First-principles data

At the PET-OMat-S (machine-learned potential) level, Co5Fe in Cmmm, No. 65 shows an average volume per atom of 11.0 Å3/atom.

According to HSE06+D3, Ca2Al2Te5 in P-3m1, No. 164 (ε_biax = +1.6% in the (0001) plane) has an average volume per atom of 33.7 Å3/atom.

According to r2SCANh, LiNbFeSn in F-43m, No. 216 (ε_biax = +1% in the (001) plane) has a calculated band gap of 1.29 eV.

At the HSE06 level, Ti6Co5Ir in Immm, No. 71 (-1% axial strain in the [010] direction) shows an average volume per atom of 13.9 Å3/atom.

At the GW (G₀W₀@HSE06) level, SrTi3O7 in P2_1/m, No. 11 (+1% axial strain in the [100] direction) shows a calculated band gap of 4.69 eV.

According to HSE06, V6CSe2 in C2/m, No. 12 has a calculated band gap of 0.00 eV.

According to PBEsol, copper(II) hexafluorozirconate (CuZrF6) in P-31c, No. 163 has an average volume per atom of 13.5 Å3/atom.

According to RPA@r2SCAN, dimercury difluoride (HgF) in Fm-3m, No. 225 has a formation enthalpy of -0.74 eV/atom. Measurements on HgF (I4/mmm) find a formation enthalpy of -246.2 kJ/mol, or -1.276 eV/atom (298 K).

At the BLYP level, ordered CsAuSe0.5S2.5 in C2, No. 5 shows an average volume per atom of 33.6 Å3/atom.

According to AM05, MnPd2Pt9 in P4/mmm, No. 123 (remark: doubtful) has a magnetic moment per atom of 0.35 μB per atom.

At the EAM (force field) level, L11 PtCu in R-3m, No. 166 shows a modulus of rigidity (Hill average) of 49.83 GPa, an isotropic Young's modulus in the Voigt–Reuss–Hill (VRH) scheme of 137.5 GPa, a stiffness matrix element C11 of 289.5 GPa, a stiffness matrix element C12 of 167.3 GPa, a stiffness matrix element C13 of 130.8 GPa and a stiffness matrix element C33 of 278.1 GPa.

At the r2SCAN+D3(BJ) level, H2CdF4 in C2/m, No. 12 (remark: doubtful) shows a formation enthalpy of -2.01 eV/atom.